DFT results

C1 Hf2 (#164) was studied in vdW-DF2, where its density of states N(E) averaged over approximately E_F ± 0.4 eV equals 0.783 states/eV per atom.